Relaxed structures from a DFT study of these cases:
- an inhibitor layer of aniline (bound by aniline → C6H6N* + ½ H2) on bare Rh(111)
- a full inhibitor layer of aniline (bound by aniline → C6H6N* + ½ H2) on bare Rh(111)

They can include metastable forms and reference structures, such as a clean host or a free molecule. Learned potentials proposed many of the starting structures, and made any amorphous part.

A slab (C6H6NRh64, net moment 3.9 μB), relaxed in r2SCAN+rVV10 with the first 32 atoms held:
77
Lattice="10.7142 0 0 -5.3571 9.2788 0 0 0 25" pbc="T T F"
Rh 0 1.546 6
Rh 2.679 1.546 6
Rh 5.357 1.546 6
Rh 8.036 1.546 6
Rh -1.339 3.866 6
Rh 1.339 3.866 6
Rh 4.018 3.866 6
Rh 6.696 3.866 6
Rh -2.679 6.186 6
Rh 0 6.186 6
Rh 2.679 6.186 6
Rh 5.357 6.186 6
Rh -4.018 8.506 6
Rh -1.339 8.506 6
Rh 1.339 8.506 6
Rh 4.018 8.506 6
Rh 1.339 0.773 8.187
Rh 4.018 0.773 8.187
Rh 6.696 0.773 8.187
Rh 9.375 0.773 8.187
Rh 0 3.093 8.187
Rh 2.679 3.093 8.187
Rh 5.357 3.093 8.187
Rh 8.036 3.093 8.187
Rh -1.339 5.413 8.187
Rh 1.339 5.413 8.187
Rh 4.018 5.413 8.187
Rh 6.696 5.413 8.187
Rh -2.679 7.732 8.187
Rh 0 7.732 8.187
Rh 2.679 7.732 8.187
Rh 5.357 7.732 8.187
Rh 2.677 0.002 10.34
Rh 10.706 0 10.342
Rh 1.338 2.317 10.346
Rh 0.003 4.635 10.341
Rh 2.699 4.633 10.349
Rh 8.031 4.64 10.329
Rh -1.339 6.962 10.337
Rh 1.36 6.966 10.347
Rh 5.361 0.016 10.354
Rh 8.034 0.018 10.36
Rh 4.028 2.322 10.357
Rh 6.687 2.322 10.357
Rh 9.356 2.317 10.353
Rh 5.356 4.634 10.354
Rh 6.678 6.948 10.364
Rh 4.035 6.954 10.371
Rh 2.636 1.531 12.491
Rh -0.012 1.551 12.503
Rh -1.296 3.892 12.476
Rh 1.34 3.868 12.495
Rh 6.746 3.889 12.521
Rh -2.644 6.218 12.476
Rh 0.016 6.187 12.499
Rh 2.68 6.188 12.496
Rh -4.016 8.524 12.499
Rh -1.343 8.484 12.486
Rh 1.34 8.477 12.488
Rh 4.018 8.526 12.506
Rh 5.324 1.489 12.634
Rh 4.002 3.852 12.561
Rh 8.027 1.566 12.656
Rh 5.36 6.219 12.65
C 7.303 2.147 14.65
C 4.689 3.549 14.558
C 7.21 3.604 14.606
C 5.947 4.304 14.553
N 5.83 5.68 14.583
C 6.042 1.421 14.692
C 4.79 2.101 14.663
H 6.717 6.115 14.843
H 8.089 4.173 14.906
H 3.908 1.569 15.01
H 6.066 0.398 15.054
H 3.869 4.033 15.087
H 8.139 1.718 15.202

A slab (C12H12N2Rh64, net moment 6.2 μB), relaxed in r2SCAN+rVV10 with the first 32 atoms held:
90
Lattice="10.7142 0 0 -5.3571 9.2788 0 0 0 25" pbc="T T F"
Rh 0 1.546 6
Rh 2.679 1.546 6
Rh 5.357 1.546 6
Rh 8.036 1.546 6
Rh -1.339 3.866 6
Rh 1.339 3.866 6
Rh 4.018 3.866 6
Rh 6.696 3.866 6
Rh -2.679 6.186 6
Rh 0 6.186 6
Rh 2.679 6.186 6
Rh 5.357 6.186 6
Rh -4.018 8.506 6
Rh -1.339 8.506 6
Rh 1.339 8.506 6
Rh 4.018 8.506 6
Rh 1.339 0.773 8.187
Rh 4.018 0.773 8.187
Rh 6.696 0.773 8.187
Rh 9.375 0.773 8.187
Rh 0 3.093 8.187
Rh 2.679 3.093 8.187
Rh 5.357 3.093 8.187
Rh 8.036 3.093 8.187
Rh -1.339 5.413 8.187
Rh 1.339 5.413 8.187
Rh 4.018 5.413 8.187
Rh 6.696 5.413 8.187
Rh -2.679 7.732 8.187
Rh 0 7.732 8.187
Rh 2.679 7.732 8.187
Rh 5.357 7.732 8.187
Rh 2.698 0.013 10.313
Rh -1.334 2.326 10.344
Rh 4.003 2.35 10.345
Rh 6.687 2.334 10.329
Rh 6.696 6.95 10.336
Rh -0.016 9.273 10.346
Rh 2.675 9.273 10.334
Rh 5.355 9.276 10.298
Rh 1.319 2.319 10.365
Rh 2.658 4.64 10.368
Rh 5.328 4.649 10.379
Rh -2.682 4.654 10.357
Rh 0.001 4.65 10.377
Rh -1.337 6.947 10.39
Rh 1.34 6.946 10.358
Rh 4.02 6.955 10.387
Rh 2.712 1.561 12.436
Rh -3.968 8.541 12.434
Rh 5.361 1.555 12.481
Rh 7.988 1.571 12.476
Rh -1.388 3.842 12.486
Rh 6.685 3.836 12.486
Rh 2.7 6.205 12.54
Rh 3.982 8.546 12.535
Rh 1.33 8.555 12.467
Rh -0.057 1.479 12.584
Rh 1.259 3.791 12.641
Rh -2.678 6.143 12.635
Rh 0.016 6.245 12.605
Rh 5.366 6.253 12.578
Rh -1.34 8.509 12.601
Rh 4.018 3.876 12.726
N 10.307 0.087 14.192
C -4.66 8.47 14.396
C 5.806 7.03 14.544
C -3.32 8.969 14.487
C 2.824 5.837 14.637
C -2.16 8.11 14.605
H 2.189 0.736 14.709
C 1.79 3.166 14.671
C 3.226 3.363 14.722
C 0.897 4.263 14.671
C 3.732 4.69 14.731
C 1.398 5.616 14.653
C 6.97 6.178 14.678
N 0.471 6.596 14.674
C -2.42 6.68 14.697
H 0.931 7.509 14.731
H 9.729 0.304 15.001
H 1.371 2.22 14.982
H -0.138 4.126 14.973
H 6.812 5.169 15.047
H 3.84 2.559 15.117
H -1.63 6.072 15.11
H 3.138 6.786 15.061
H 4.942 6.775 15.144
H 4.706 4.844 15.175
H -1.308 8.492 15.165

A slab (C18H18N3Rh64, net moment 7 μB), relaxed in r2SCAN+rVV10 with the first 32 atoms held:
103
Lattice="10.7142 0 0 -5.3571 9.2788 0 0 0 25" pbc="T T F"
Rh 0 1.546 6
Rh 2.679 1.546 6
Rh 5.357 1.546 6
Rh 8.036 1.546 6
Rh -1.339 3.866 6
Rh 1.339 3.866 6
Rh 4.018 3.866 6
Rh 6.696 3.866 6
Rh -2.679 6.186 6
Rh 0 6.186 6
Rh 2.679 6.186 6
Rh 5.357 6.186 6
Rh -4.018 8.506 6
Rh -1.339 8.506 6
Rh 1.339 8.506 6
Rh 4.018 8.506 6
Rh 1.339 0.773 8.187
Rh 4.018 0.773 8.187
Rh 6.696 0.773 8.187
Rh 9.375 0.773 8.187
Rh 0 3.093 8.187
Rh 2.679 3.093 8.187
Rh 5.357 3.093 8.187
Rh 8.036 3.093 8.187
Rh -1.339 5.413 8.187
Rh 1.339 5.413 8.187
Rh 4.018 5.413 8.187
Rh 6.696 5.413 8.187
Rh -2.679 7.732 8.187
Rh 0 7.732 8.187
Rh 2.679 7.732 8.187
Rh 5.357 7.732 8.187
Rh 1.328 2.332 10.315
Rh 4.019 2.334 10.329
Rh 6.686 2.323 10.338
Rh 9.341 2.315 10.343
Rh -2.687 4.654 10.34
Rh 6.698 6.954 10.34
Rh -5.353 9.272 10.316
Rh -2.67 9.278 10.342
Rh 2.654 4.648 10.358
Rh 5.326 4.639 10.37
Rh -0.005 4.663 10.366
Rh 4.02 6.949 10.379
Rh -1.333 6.956 10.394
Rh 1.344 6.974 10.397
Rh -0.012 9.269 10.363
Rh 2.685 9.27 10.351
Rh -0.036 1.563 12.416
Rh 2.683 1.565 12.429
Rh 5.312 1.567 12.457
Rh -1.398 3.831 12.465
Rh 6.687 3.84 12.475
Rh 2.718 6.186 12.545
Rh 5.385 6.198 12.538
Rh 4.096 8.523 12.541
Rh -3.996 8.572 12.513
Rh 8.02 1.541 12.616
Rh 1.249 3.825 12.602
Rh -2.647 6.127 12.625
Rh 0.036 6.279 12.611
Rh -1.38 8.51 12.628
Rh 1.359 8.582 12.556
Rh 4.005 3.859 12.686
N 7.411 0.412 14.258
C 5.881 6.655 14.546
C 5.938 8.113 14.539
H 2.847 9.104 14.533
C 1.648 3.083 14.606
C 3.087 3.201 14.65
C 0.826 4.233 14.636
C 2.838 5.706 14.642
C 7.135 5.941 14.644
C -2.245 8.061 14.637
N 4.708 8.74 14.584
C -3.506 8.786 14.597
H 10.198 0.463 14.745
C 3.671 4.497 14.708
C 1.401 5.556 14.655
C -2.337 6.612 14.702
N 0.514 6.568 14.683
H 6.007 2.652 14.765
H 0.993 7.463 14.763
H 1.872 0.534 14.936
H 1.187 2.144 14.88
H -0.22 4.148 14.916
H 3.651 2.35 15.012
H 7.099 4.909 14.986
H -1.47 6.098 15.081
H 3.227 6.623 15.078
H 4.644 4.567 15.174
H 5.072 6.29 15.158
H -1.417 8.52 15.181
C 6.761 0.771 15.451
C 6.053 1.964 15.61
H 2.117 8.287 16.464
C 1.528 9.194 16.56
C 5.471 2.277 16.833
H 4.941 3.216 16.949
C 6.287 0.226 17.769
C 5.571 1.41 17.914
H 1.034 8.824 18.606
H 5.113 1.663 18.862

A slab (C24H24N4Rh64, net moment 7.4 μB), relaxed in r2SCAN+rVV10 with the first 32 atoms held:
116
Lattice="10.7142 0 0 -5.3571 9.2788 0 0 0 25" pbc="T T F"
Rh 0 1.546 6
Rh 2.679 1.546 6
Rh 5.357 1.546 6
Rh 8.036 1.546 6
Rh -1.339 3.866 6
Rh 1.339 3.866 6
Rh 4.018 3.866 6
Rh 6.696 3.866 6
Rh -2.679 6.186 6
Rh 0 6.186 6
Rh 2.679 6.186 6
Rh 5.357 6.186 6
Rh -4.018 8.506 6
Rh -1.339 8.506 6
Rh 1.339 8.506 6
Rh 4.018 8.506 6
Rh 1.339 0.773 8.187
Rh 4.018 0.773 8.187
Rh 6.696 0.773 8.187
Rh 9.375 0.773 8.187
Rh 0 3.093 8.187
Rh 2.679 3.093 8.187
Rh 5.357 3.093 8.187
Rh 8.036 3.093 8.187
Rh -1.339 5.413 8.187
Rh 1.339 5.413 8.187
Rh 4.018 5.413 8.187
Rh 6.696 5.413 8.187
Rh -2.679 7.732 8.187
Rh 0 7.732 8.187
Rh 2.679 7.732 8.187
Rh 5.357 7.732 8.187
Rh 1.35 2.328 10.301
Rh 4.032 2.326 10.333
Rh 9.36 2.325 10.315
Rh 5.363 4.648 10.33
Rh 2.673 4.68 10.346
Rh 1.325 6.966 10.331
Rh -2.678 9.278 10.349
Rh 5.362 9.258 10.326
Rh 8.047 0.01 10.395
Rh 6.691 2.32 10.393
Rh -0.049 4.642 10.36
Rh 8.02 4.66 10.366
Rh -1.365 6.979 10.395
Rh 4.021 6.962 10.373
Rh 6.686 6.959 10.358
Rh 0.011 9.273 10.361
Rh 0.07 1.563 12.404
Rh 2.643 1.592 12.461
Rh 1.333 3.865 12.464
Rh 3.971 3.884 12.453
Rh 6.633 3.852 12.474
Rh -0.048 6.15 12.476
Rh 1.368 8.448 12.539
Rh -3.989 8.528 12.526
Rh 4.075 8.569 12.532
Rh 5.366 1.515 12.585
Rh 8.069 1.577 12.57
Rh -1.349 3.844 12.569
Rh 5.301 6.13 12.614
Rh 2.59 6.175 12.592
Rh -1.3 8.564 12.578
Rh -2.671 6.207 12.68
N 8.883 2.497 14.247
N 1.989 7.362 14.241
N 4.742 0.473 14.27
H -0.833 2.278 14.343
H 3.328 2.764 14.39
H 2.804 7.93 14.525
C 6.085 5.415 14.647
C 5.426 7.811 14.645
C -3.896 8.194 14.626
H 0.086 5.44 14.655
C -3.231 5.778 14.709
C 5.074 6.41 14.683
C -2.88 7.153 14.698
N 4.4 8.701 14.654
H 0.142 9.187 14.651
H 10.113 0.36 14.826
H 5.803 4.412 14.941
H 6.306 2.421 14.962
H 4.078 6.153 15.027
H -3.658 9.166 15.048
H -2.535 5.043 15.095
H -1.9 7.43 15.06
C 3.953 0.928 15.339
C 3.213 2.113 15.265
C 1.332 7.026 15.434
C 8.361 2.478 15.548
C 0.356 6.029 15.539
C 6.988 2.455 15.808
H 1.86 3.46 16.229
C 2.405 2.525 16.318
H -0.395 2.413 16.447
C 3.898 0.189 16.532
H 2.462 8.497 16.529
C 9.249 2.422 16.636
C 1.709 7.718 16.603
H -0.865 8.567 16.629
H -0.986 4.968 16.828
C -0.232 5.744 16.765
C 6.517 2.433 17.113
H 5.448 2.427 17.29
C 2.33 1.765 17.48
C 3.092 0.601 17.581
C 1.134 7.411 17.826
C 8.772 2.378 17.937
C 0.155 6.425 17.916
C 7.403 2.398 18.186
H 1.709 2.087 18.307
H 3.061 0.006 18.487
H 1.445 7.958 18.709
H -1.238 2.331 18.76
H -0.301 6.186 18.869
H 7.03 2.372 19.202

A slab (C30H30N5Rh64, net moment 7.4 μB), relaxed in r2SCAN+rVV10 with the first 32 atoms held:
129
Lattice="10.7142 0 0 -5.3571 9.2788 0 0 0 25" pbc="T T F"
Rh 0 1.546 6
Rh 2.679 1.546 6
Rh 5.357 1.546 6
Rh 8.036 1.546 6
Rh -1.339 3.866 6
Rh 1.339 3.866 6
Rh 4.018 3.866 6
Rh 6.696 3.866 6
Rh -2.679 6.186 6
Rh 0 6.186 6
Rh 2.679 6.186 6
Rh 5.357 6.186 6
Rh -4.018 8.506 6
Rh -1.339 8.506 6
Rh 1.339 8.506 6
Rh 4.018 8.506 6
Rh 1.339 0.773 8.187
Rh 4.018 0.773 8.187
Rh 6.696 0.773 8.187
Rh 9.375 0.773 8.187
Rh 0 3.093 8.187
Rh 2.679 3.093 8.187
Rh 5.357 3.093 8.187
Rh 8.036 3.093 8.187
Rh -1.339 5.413 8.187
Rh 1.339 5.413 8.187
Rh 4.018 5.413 8.187
Rh 6.696 5.413 8.187
Rh -2.679 7.732 8.187
Rh 0 7.732 8.187
Rh 2.679 7.732 8.187
Rh 5.357 7.732 8.187
Rh 2.665 0.005 10.327
Rh -1.331 2.327 10.323
Rh 4.02 2.334 10.326
Rh 6.719 2.318 10.345
Rh 2.684 4.641 10.342
Rh 5.357 4.646 10.332
Rh 2.677 9.262 10.32
Rh 5.358 0.03 10.352
Rh 1.357 2.31 10.357
Rh 0.013 4.636 10.367
Rh 8.024 4.643 10.369
Rh -4.009 6.944 10.365
Rh 1.32 6.935 10.393
Rh -1.337 6.98 10.368
Rh 4.009 6.968 10.386
Rh 5.365 9.259 10.356
Rh 0.016 1.571 12.432
Rh 4.008 3.889 12.449
Rh 8.085 1.478 12.528
Rh 5.413 1.625 12.527
Rh -1.354 3.828 12.46
Rh 5.341 6.181 12.481
Rh 1.293 8.491 12.455
Rh -1.361 8.603 12.502
Rh 2.675 1.529 12.557
Rh 6.705 3.846 12.572
Rh 1.311 3.856 12.589
Rh -2.675 6.172 12.584
Rh -0.064 6.189 12.61
Rh 2.636 6.17 12.595
Rh -4.099 8.51 12.576
Rh 3.952 8.495 12.591
H -3.641 7.588 14.008
H 2.423 3.43 14.084
N 3.452 0.463 14.218
N 6.109 2.797 14.247
N 8.738 0.424 14.282
N -1.421 6.256 14.263
H 0.858 8.61 14.449
H 6.871 2.184 14.535
H -1.36 7.238 14.525
H 9.61 0.849 14.595
H -1.59 3.556 14.616
N 2.522 6.067 14.572
H 4.208 0.977 14.666
H 5.246 5.299 14.741
C 1.599 3.855 14.777
C -3.867 8.453 14.797
H 2.707 6.926 15.077
C 2.553 0.02 15.18
H 0.845 1.892 15.186
C 1.901 5.143 15.32
C 8.023 0.056 15.431
C 5.525 3.296 15.437
C -1.758 5.55 15.432
C 1.382 8.777 15.401
C -1.863 4.165 15.485
H 5.148 7.351 15.455
C 1.016 2.878 15.608
C 5.137 4.625 15.589
C 5.945 8.016 15.767
C 2.666 0.419 16.516
H 5.799 1.438 16.464
H -0.266 7.995 16.505
C 5.451 2.455 16.554
C 8.414 3.542 16.639
C -2.074 6.275 16.591
H -2.051 7.354 16.561
C 0.715 8.444 16.568
C 8.596 0.262 16.699
H 8.309 2.469 16.652
C 1.584 5.378 16.681
H 9.585 0.698 16.752
H 3.444 1.119 16.792
C 4.667 5.079 16.812
C 0.716 3.139 16.925
H 4.362 6.112 16.915
H 1.831 6.338 17.111
C -4.622 8.378 17.099
C 1.007 4.403 17.457
C -3.58 9.224 17.468
H 0.277 2.374 17.552
C 4.977 2.913 17.772
C 8.115 4.264 17.787
C -2.475 5.645 17.755
H 5.407 7.995 17.845
C 1.289 8.67 17.814
C 4.576 4.234 17.91
C 2.564 9.221 17.867
H 1.896 0.247 18.503
H 0.781 4.614 18.496
H 4.938 2.231 18.616
H -2.724 6.246 18.624
H 7.768 3.754 18.677
H 0.755 8.407 18.72
H 8.398 0.134 18.822
H 4.198 4.605 18.855

A slab (C12H12N2Rh64), relaxed in r2SCAN+rVV10 with the first 32 atoms held:
90
Lattice="10.7142 0 0 -5.3571 9.2788 0 0 0 25" pbc="T T F"
Rh 0 1.546 6
Rh 2.679 1.546 6
Rh 5.357 1.546 6
Rh 8.036 1.546 6
Rh -1.339 3.866 6
Rh 1.339 3.866 6
Rh 4.018 3.866 6
Rh 6.696 3.866 6
Rh -2.679 6.186 6
Rh 0 6.186 6
Rh 2.679 6.186 6
Rh 5.357 6.186 6
Rh -4.018 8.506 6
Rh -1.339 8.506 6
Rh 1.339 8.506 6
Rh 4.018 8.506 6
Rh 1.339 0.773 8.187
Rh 4.018 0.773 8.187
Rh 6.696 0.773 8.187
Rh 9.375 0.773 8.187
Rh 0 3.093 8.187
Rh 2.679 3.093 8.187
Rh 5.357 3.093 8.187
Rh 8.036 3.093 8.187
Rh -1.339 5.413 8.187
Rh 1.339 5.413 8.187
Rh 4.018 5.413 8.187
Rh 6.696 5.413 8.187
Rh -2.679 7.732 8.187
Rh 0 7.732 8.187
Rh 2.679 7.732 8.187
Rh 5.357 7.732 8.187
Rh 2.683 0.002 10.338
Rh -1.345 2.33 10.306
Rh 1.339 2.327 10.319
Rh 4.014 2.338 10.334
Rh 6.684 2.328 10.325
Rh -2.684 4.662 10.337
Rh 6.695 6.957 10.343
Rh -0.014 9.267 10.344
Rh 5.355 9.269 10.322
Rh 2.666 4.64 10.359
Rh 5.328 4.644 10.372
Rh 0.004 4.663 10.363
Rh 1.351 6.948 10.355
Rh -1.334 6.956 10.385
Rh 4.025 6.955 10.384
Rh 2.69 9.263 10.35
Rh -0.06 1.566 12.42
Rh 2.695 1.561 12.435
Rh 5.365 1.54 12.474
Rh 8.015 1.56 12.475
Rh -1.386 3.843 12.459
Rh 6.695 3.825 12.475
Rh 2.718 6.181 12.544
Rh 5.381 6.207 12.543
Rh -4.016 8.582 12.514
Rh 1.344 8.551 12.462
Rh 1.26 3.817 12.615
Rh -2.653 6.136 12.616
Rh 0.038 6.267 12.606
Rh -1.368 8.515 12.615
Rh 4.006 8.555 12.635
Rh 4.024 3.847 12.703
C 5.892 6.681 14.544
C 5.931 8.141 14.538
C 1.701 3.114 14.625
C 0.879 4.268 14.644
C 2.891 5.732 14.647
C 7.147 5.97 14.638
C -2.249 8.092 14.62
N 4.686 8.741 14.601
C -3.512 8.815 14.591
C 3.142 3.228 14.68
C 3.722 4.524 14.729
C 1.457 5.593 14.65
C -2.326 6.643 14.686
N 0.578 6.618 14.663
H 1.078 7.508 14.74
H 10.126 0.457 14.819
H 1.867 0.565 14.923
H 1.232 2.183 14.91
H -0.165 4.187 14.933
H 7.111 4.937 14.976
H 3.713 2.383 15.051
H -1.451 6.136 15.061
H 3.276 6.665 15.055
H 4.697 4.589 15.191
H 5.089 6.311 15.162
H -1.417 8.556 15.151

A slab (C12H12N2Rh64, net moment 6.1 μB), relaxed in r2SCAN+rVV10 with the first 32 atoms held:
90
Lattice="10.7142 0 0 -5.3571 9.2788 0 0 0 25" pbc="T T F"
Rh 0 1.546 6
Rh 2.679 1.546 6
Rh 5.357 1.546 6
Rh 8.036 1.546 6
Rh -1.339 3.866 6
Rh 1.339 3.866 6
Rh 4.018 3.866 6
Rh 6.696 3.866 6
Rh -2.679 6.186 6
Rh 0 6.186 6
Rh 2.679 6.186 6
Rh 5.357 6.186 6
Rh -4.018 8.506 6
Rh -1.339 8.506 6
Rh 1.339 8.506 6
Rh 4.018 8.506 6
Rh 1.339 0.773 8.187
Rh 4.018 0.773 8.187
Rh 6.696 0.773 8.187
Rh 9.375 0.773 8.187
Rh 0 3.093 8.187
Rh 2.679 3.093 8.187
Rh 5.357 3.093 8.187
Rh 8.036 3.093 8.187
Rh -1.339 5.413 8.187
Rh 1.339 5.413 8.187
Rh 4.018 5.413 8.187
Rh 6.696 5.413 8.187
Rh -2.679 7.732 8.187
Rh 0 7.732 8.187
Rh 2.679 7.732 8.187
Rh 5.357 7.732 8.187
Rh 2.684 0.002 10.344
Rh -1.346 2.331 10.312
Rh 1.339 2.328 10.323
Rh 4.013 2.339 10.341
Rh 6.682 2.329 10.335
Rh -2.685 4.66 10.343
Rh 6.695 6.958 10.347
Rh 5.354 9.271 10.328
Rh 2.666 4.641 10.362
Rh 5.329 4.644 10.377
Rh 0.003 4.663 10.368
Rh 1.352 6.949 10.359
Rh -1.335 6.956 10.389
Rh 4.026 6.955 10.389
Rh -0.013 9.27 10.352
Rh 2.69 9.265 10.354
Rh -0.057 1.566 12.425
Rh 2.695 1.56 12.439
Rh 5.365 1.542 12.484
Rh 8.017 1.561 12.482
Rh -1.384 3.844 12.465
Rh 6.694 3.826 12.482
Rh 2.72 6.181 12.549
Rh 5.382 6.209 12.546
Rh -4.015 8.581 12.516
Rh 1.347 8.55 12.467
Rh 1.261 3.817 12.619
Rh -2.652 6.138 12.62
Rh 0.038 6.267 12.607
Rh -1.368 8.515 12.619
Rh 4.009 8.556 12.641
Rh 4.023 3.848 12.709
C 5.895 6.681 14.548
C 5.933 8.141 14.542
C 1.705 3.117 14.63
C 0.882 4.27 14.646
C 7.151 5.971 14.642
C -2.246 8.095 14.625
N 4.688 8.74 14.609
C -3.511 8.816 14.593
C 3.147 3.232 14.685
C 3.726 4.527 14.735
C 1.461 5.595 14.653
C 2.895 5.735 14.653
C -2.323 6.646 14.691
N 0.58 6.619 14.665
H 1.082 7.509 14.741
H 10.128 0.457 14.823
H 1.867 0.566 14.926
H 1.238 2.185 14.917
H -0.161 4.189 14.938
H 7.116 4.938 14.981
H 3.716 2.387 15.058
H -1.448 6.14 15.065
H 3.279 6.668 15.059
H 4.702 4.592 15.195
H 5.094 6.312 15.167
H -1.416 8.559 15.16
